DFT results

| crystal | symmetry | case | theory | remark | result |
|---|---|---|---|---|---|
| monoclinic HfO2 | P2_1/c, No. 14 | (C_O–Sn_Hf) defect complex, charge +1, spin 1/2, on the O site with 3 Hf at a mean 2.08 Å, about C1 symmetry, nucleus: Hf with 7 O at 2.04 to 2.25 Å, 3.07 Å from the atom with the most spin | hybrid DFT (HSE06) | this charge is never the stable one | spin density integrated over the atom's Voronoi cell 0.007 electrons; spin-up minus spin-down s occupation in the atom's PAW sphere 0.001 electrons; local p-channel spin population (PAW-sphere projection) 0.001 electrons; d contribution to the site's PAW-sphere spin magnetisation 0.006 electrons |
| 4H-SiC | P63mc | Be on Si's site next to Ge on Si's site, 4H polytype, charge -1, spin 1/2, on the hexagonal site of Si and the hexagonal site of Si, about C1 symmetry, nucleus: C with 1 Be at 1.83 Å, 2 Si at 1.84 Å and 1 Ge at 1.94 Å, 3.11 Å from the atom with the most spin | r2SCAN on HSE06 geometries | - | spin density integrated over the atom's Voronoi cell 0.085 electrons |
| ordered Hf0.5Zr0.5O2 | Pc, No. 7 | (Al_Hf–W_Hf) defect complex, polar orthorhombic phase, Hf and Zr in alternate (001) planes, charge 0, spin 1/2, about C1 symmetry, nucleus: Hf with 7 O at 2.03 to 2.26 Å, 3.79 Å from the atom with the most spin | DD-PBE0 on HSE06 geometries | - | spin density integrated over the atom's Voronoi cell 0.003 electrons |
| monoclinic ZrO2 | P2_1/c, No. 14 | (Nb_Zr–Sr_Zr) defect complex, charge -2, spin 1/2, about C1 symmetry, nucleus: Nb with 7 O at 1.94 to 2.29 Å, part of the defect and with the most spin | r2SCAN on HSE06 geometries | - | spin density integrated over the atom's Voronoi cell 0.710 electrons |
| Si | - | (Ga_Si–Ni_i) defect complex, charge 0, spin 1/2, about Cs symmetry, nucleus: Si with 1 Ni at 2.33 Å, 3 Si at 2.34 to 2.37 Å and 1 Ga at 2.55 Å, 2.33 Å from the atom with the most spin, mean of 2 alike | DD-PBE0 on HSE06 geometries | - | spin density integrated over the atom's Voronoi cell 0.077 electrons |
| Ge | - | Mn_i, at the measured lattice, charge +1, spin 2, about C3v symmetry, nucleus: Mn with 10 Ge at 2.46 to 2.89 Å, part of the defect and with the most spin | r2SCAN on HSE06 geometries | - | spin density integrated over the atom's Voronoi cell 3.829 electrons |
| HfSiO4 | I41/amd | Al on Si's site next to F on O's site, charge -1, spin 1/2, about Cs symmetry, nucleus: O with 1 Si at 1.60 Å and 2 Hf at 2.14 to 2.18 Å, 2.14 Å from the atom with the most spin | r2SCAN on HSE06 geometries | this charge is never the stable one | spin density integrated over the atom's Voronoi cell 0.043 electrons |
| rutile TiO2 | P4_2/mnm, No. 136 | (F_O–F_O) defect complex, charge +1, spin 1/2, about C1 symmetry, nucleus: O with 3 Ti at 1.88 to 2.03 Å, 2.03 Å from the atom with the most spin | r2SCAN on HSE06 geometries | this charge is never the stable one | spin density integrated over the atom's Voronoi cell 0.009 electrons |